| compound | symmetry | case | method | remark | ω_max(Γ) [cm-1] |
|---|---|---|---|---|---|
| tetragonal Ca2LiAsO | P4/mmm | - | GGA-PBEsol | without LO-TO splitting | 430 |
| hexagonal YHBrI | P6_3mc | P = 2 GPa | MACE-MPA-0+D3(BJ) (machine-learned potential) | without LO-TO splitting | 1021 |
| trigonal CdRbSbF6 | P312 | - | r²SCAN | without LO-TO splitting | 416 |
| tetragonal CoCd4 | I4/m | under biaxial strain of +1.5% in the (001) plane | r²SCAN | doubtful: this method may have relaxed the cell to another structure than the given one; without LO-TO splitting | 219 |
| orthorhombic Pd2W | Immm | under biaxial strain of +3% in the (001) plane | EAM (force field) | without LO-TO splitting | 176 |
| trigonal In3Pd2 | P-3m1 | -2.4% [0001] uniaxial strain | r²SCAN | doubtful: the k-mesh, or the interpolation on it, may be too coarse; without LO-TO splitting | 198 |
| NbPd | Pmma | on the lattice of VPd | MACE-MPA-0 (machine-learned potential) | without LO-TO splitting | 307 |
| tetragonal Mn2La2O3Te2 | I4/mmm | under biaxial strain of -2.4% in the (100) plane | GGA-PBEsol | without LO-TO splitting | 435 |
| tetragonal SnInCo2Fe8 | I4/mmm | - | PET-OMat-S (machine-learned potential) | without LO-TO splitting | 276 |
| tetragonal BaSiN2 | I-42d | under biaxial strain of +1.6% in the (110) plane | r²SCAN | without LO-TO splitting | 989 |
| trigonal Ga3InPSb3 | P3m1 | +1% [0001] uniaxial strain | GGA-PBEsol | without LO-TO splitting | 327 |
| orthorhombic Au2RbPTe4 | I222 | - | HSE | without LO-TO splitting | 373 |
| orthorhombic AlGaCu2O4 | Pnnm | - | PET-OMAD-S (machine-learned potential) | without LO-TO splitting | 766 |
| orthorhombic ordered PbSe0.6Te0.4 | Immm | P = 2 GPa | GFN1-xTB (tight binding) | without LO-TO splitting | 188 |
| orthorhombic In4PAsSb2 | Pmm2 | P = 1.5 GPa | r²SCAN | without LO-TO splitting | 292 |
| cubic IrPd7 | Fm-3m | - | MACE-MPA-0 (machine-learned potential) | without LO-TO splitting | 215 |